Calculated properties

When Mg2RuCu (P4/mmm) is calculated with HISS, the density of states within about 0.2 eV of the Fermi level is 0.299 states/eV per atom and the mean Fermi velocity is 6.216 10⁵ m/s.